Simulation summary

WC run on Ta2ZrTiSi4 (tantalum zirconium titanium silicide) (space group Pm) (remark: doubtful: it includes the strain energy of another functional's geometry) finished: energy of formation = -0.68 eV/atom
DFT-LDA run on Ruddlesden–Popper Cd2K3F7 (space group I4/mmm) (remark: doubtful) finished: hole mass (harmonic mean over directions) = 1.242 m_e
r²SCAN run on ordered Sc0.5Al0.5N (space group Pca21) finished: density = 3.487 g/cm³, mean distance to the nearest neighbour = 1.941 Å, lattice constant a = 5.707 Å, lattice constant b = 7.001 Å, lattice constant c = 4.765 Å, mean distance from the Sc site to its 4 nearest neighbours = 2.145 Å
r2SCAN+SOC run on MoReSe4, sheet, -0.5% uniaxial strain along a shortest lattice vector finished: density of states within about 0.2 eV of the Fermi level = 0.496 states/eV per atom
r²SCAN run on Pt5Sn2 intermetallic (space group P4/mmm) finished: density of states within about 0.2 eV of the Fermi level = 0.195 states/eV per atom
AM05 run on tantalum monoboride (TaB) (space group Fm-3m) finished: density of states within about 0.2 eV of the Fermi level = 0.181 states/eV per atom, mean Fermi velocity = 6.378 10⁵ m/s, shear modulus (Hill average) = 177.3 GPa, Young's modulus (Hill average) = 437.0 GPa, elastic constant C11 = 639.5 GPa, elastic constant C12 = 88.18 GPa
HSE run on ThSnTe3 (thorium tin telluride) (space group P21/m) finished: calculated smallest direct gap = 1.054 eV
HSE run on RbCuWO4 (rubidium copper tungsten oxide) (space group I-4) finished: calculated smallest direct gap = 3.539 eV